Q: What does DD-RSH-CAM give for Br on O's site in WO3 in P21/c (on the 4e site with 2 W neighbours at a mean 1.97 Å) (remark: this charge state isn't settled)?
A: The nearest-neighbour distance d_NN of Br (neighbour: W), charge 0 is 2.50 Å and the off-center distance of the Br dopant, charge state 0 is 0.80 Å.